{"compound": "4H-SiC", "space_group": "P6₃mc", "system": "Si-site Y (YSi), -1 charged defect on a quasi-cubic Si site of the 4H lattice", "method": "DFT-r2SCAN", "shortest Y–C distance around Y (×3) [Å]": 2.21, "harmonic yttrium–carbon stretch constant for the 3 closest carbon atoms [eV/Å²]": 12.1, "distance between Y and its 4th closest C neighbour [Å]": 2.24, "spring constant along the line from yttrium to the 4th closest carbon atom [eV/Å²]": 10.6}